Crystal & Symmetry & System & Functional & Remark & Result \\
\hline
Y$_{2}$Ag$_{2}$Ga & No. 65 & using the Y$_{2}$Cu$_{2}$Ga cell parameters & TM & - & near-Fermi-level density of states (DOS, window half-width ≈ 0.2 eV) 0.627 states/eV per atom \\
MgPd$_{5}$Se & No. 123 & using the MgPd$_{5}$Te cell parameters & LAK & - & near-Fermi-level density of states (DOS, window half-width ≈ 0.2 eV) 0.393 states/eV per atom \\
Mn$_{2}$AuGe & No. 123 & - & r2SCAN meta-GGA & - & near-Fermi-level density of states (DOS, window half-width ≈ 0.2 eV) 0.358 states/eV per atom; ⟨v$_{F}$⟩ 6.611 10⁵ m/s; DOS spin polarization near E$_{F}$ -17.02 %; maximum spin magnetic moment on a single atom 4.165 μ_B \\
CaCu$_{2}$ & No. 74 & - & r2SCAN meta-GGA & - & near-Fermi-level density of states (DOS, window half-width ≈ 0.2 eV) 0.369 states/eV per atom; Hill-averaged shear modulus G$_{H}$ 27.99 GPa; Young's modulus (Voigt–Reuss–Hill average) 73.42 GPa; ν$_{H}$ 0.311; longitudinal sound velocity v$_{l}$ (polycrystalline) 4.483 km/s; aggregate shear-wave velocity V$_{S}$ 2.345 km/s \\
WRuCoIr & No. 47 & - & r²SCAN+rVV10 & - & near-Fermi-level density of states (DOS, window half-width ≈ 0.2 eV) 0.437 states/eV per atom; ⟨v$_{F}$⟩ 5.229 10⁵ m/s \\
AlB$_{3}$P$_{2}$As$_{2}$ & No. 156 & (0001)-plane biaxial strain: -2% & GFN1-xTB (tight binding) & - & near-Fermi-level density of states (DOS, window half-width ≈ 0.2 eV) 0.107 states/eV per atom; strain energy 10.85 meV per atom; average in-plane stress (σ$_{xx}$ + σ$_{yy}$)/2 (tensile > 0) -5.664 GPa \\
TaMoPt2Al4 & Pmmm & - & vdW-DF2 & - & near-Fermi-level density of states (DOS, window half-width ≈ 0.2 eV) 0.604 states/eV per atom \\
Sc$_{2}$HfPd & No. 123 & - & DFT (PBEsol) & - & near-Fermi-level density of states (DOS, window half-width ≈ 0.2 eV) 1.102 states/eV per atom; ⟨v$_{F}$⟩ 3.124 10⁵ m/s; Hill-averaged shear modulus G$_{H}$ 42.72 GPa; Young's modulus (Voigt–Reuss–Hill average) 111.7 GPa; elastic stiffness constant C$_{11}$ 155.6 GPa; elastic stiffness constant C$_{12}$ 67.23 GPa \\
HfCoNiSi$_{2}$ & No. 119 & - & r2SCAN meta-GGA & - & near-Fermi-level density of states (DOS, window half-width ≈ 0.2 eV) 0.374 states/eV per atom; DOS spin polarization near E$_{F}$ 4.56 %; maximum spin magnetic moment on a single atom 0.931 μ_B \\
PdAgCu & No. 156 & - & HSEsol+SOC & - & near-Fermi-level density of states (DOS, window half-width ≈ 0.2 eV) 0.285 states/eV per atom; ⟨v$_{F}$⟩ 10.01 10⁵ m/s \\
CsDyS$_{2}$ & No. 194 & - & MS-B86bl & - & near-Fermi-level density of states (DOS, window half-width ≈ 0.2 eV) 1.111 states/eV per atom; DOS spin polarization near E$_{F}$ -99.70 %; maximum spin magnetic moment on a single atom 4.702 μ_B \\
LaFeSi$_{3}$ & No. 107 & - & LAK & - & near-Fermi-level density of states (DOS, window half-width ≈ 0.2 eV) 0.474 states/eV per atom \\
Rh$_{5}$Cu & No. 123 & at 16 GPa & r2SCAN meta-GGA & - & near-Fermi-level density of states (DOS, window half-width ≈ 0.2 eV) 1.159 states/eV per atom \\
MgYPt$_{2}$Al$_{2}$ & No. 164 & - & r2SCAN meta-GGA & - & near-Fermi-level density of states (DOS, window half-width ≈ 0.2 eV) 0.450 states/eV per atom; unscreened plasma energy averaged over polarisation directions 5.836 eV; in-plane Drude plasma frequency 5.959 eV; ω$_{p}$ ∥ c 5.582 eV; mean ρ$_{0}$ × λ over crystal directions 11.04 10⁻¹⁶ Ω m²; basal-plane ρλ 10.80 10⁻¹⁶ Ω m² \\
WCdInF$_{6}$ & No. 149 & - & r2SCAN meta-GGA & doubtful: a missing or small moment may come from starting with too little spin, or none & near-Fermi-level density of states (DOS, window half-width ≈ 0.2 eV) 1.291 states/eV per atom \\
CuSn$_{2}$ & No. 58 & - & DFT (PBEsol) & - & near-Fermi-level density of states (DOS, window half-width ≈ 0.2 eV) 0.380 states/eV per atom; unscreened plasma energy averaged over polarisation directions 6.900 eV; mean ρ$_{0}$ × λ over crystal directions 11.50 10⁻¹⁶ Ω m² \\